Compound  Symmetry  System  Method  Remark  Result
Al2MoZn  I-4m2, tetragonal  partner: MgO(001)  r²SCAN  -  adhesion energy per unit area on MgO(001) from r2SCAN DFT 0.41 J/m^2; r2SCAN adhesion-to-cohesion ratio on the (001) surface of MgO 0.10
monolayer GaSe on PdBi2  -  -  r2SCAN+rVV10 with HSE06 band edges  this method failed a lab check: a barrier's change between two contacts, against spectra  Schottky barrier Φn 0.513 eV; Schottky barrier Φp 2.47 eV
monolayer arsenene on a ZrN(100) electrode  -  -  r2SCAN+rVV10 with HSE06 band edges  the sheet didn't stay whole; this method failed a lab check: a barrier's change between two contacts, against spectra  Schottky barrier Φn 0.337 eV; Schottky barrier Φp 1.77 eV
fcc Al(111)/trigonal BaMg2P2(10-11) stack, lattice match 2  -  -  r2SCAN+rVV10 with HSE06 band edges  this method failed a lab check: a barrier's change between two metals on one substrate  Schottky barrier Φn 0.534 eV; Schottky barrier Φp 1.22 eV
TiY/ZrO2 stack  -  -  r2SCAN with HSE06 band edges  a learned potential made the glass; doubtful  Schottky barrier Φp 4.30 eV
GeH on arsenene  -  -  r2SCAN+rVV10  -  interlayer binding energy 7.96 meV Å⁻²; vdW gap width 2.77 Å; interface dipole -0.0153 eV
P63/mmc AuSn(10-10) on C2/c CaAl4O7(100)  -  -  r2SCAN+rVV10  this method failed a lab check: work of separation  W_sep 0.651 J/m^2
I4/mmm VNi3(101) on P4/nmm NaMgAs(101), fit 3  -  -  r2SCAN+rVV10  -  shortest interatomic distance across the interface 2.43 Å; interface dipole 2.45 eV
Bi/In2AsP(001) stack  -  -  r2SCAN with HSE06 band edges  this method failed a lab check: a barrier's change between two contacts on one III–V crystal; this method failed a lab check: a barrier's change between two nitrides or other such compounds on Si or Ge  Schottky barrier Φn 0.178 eV; Schottky barrier Φp 0.573 eV
P-31m Ta2N(11-2-1) on Pna21 BeSiN2(100)  -  -  r2SCAN+rVV10 with HSE06 band edges  this method failed a lab check: a barrier's change between two metals on one substrate  Schottky barrier Φn 3.62 eV; Schottky barrier Φp 2.88 eV
Ag/InGaAs2(001) stack  -  -  r2SCAN with HSE06 band edges  this method failed a lab check: a barrier's change between two contacts on one III–V crystal; this method failed a lab check: a barrier's change between two nitrides or other such compounds on Si or Ge  Schottky barrier Φn 0.0582 eV; Schottky barrier Φp 0.461 eV
CuAu(101)/Mg-terminated KMgF3(001) interface  -  -  r2SCAN+rVV10  -  interfacial spacing d 2.48 Å
interface between Si0.5Ta0.5O1.93N0.21 and 4H-SiC  -  -  r2SCAN with hybrid band edges  a learned potential made the glass  VBM of 4H-SiC relative to Si0.5Ta0.5O1.93N0.21 2.09 eV
hexagonal WC(10-10)/rhombohedral Ge4As2Te7(0001)  -  -  r2SCAN+rVV10  this method failed a lab check: work of separation  W_sep 0.718 J/m^2
tetragonal NbAs(103)/γ-Sr2GeSe4(010)  -  -  r2SCAN+rVV10  this method failed a lab check: work of separation  W_sep 0.621 J/m^2
cubic Ar(100)/rhombohedral Al2O3(11-23), lattice match 2  -  -  r2SCAN+rVV10  -  W_sep 0.234 J/m^2; shortest interatomic distance across the interface 2.61 Å; interface dipole -0.803 eV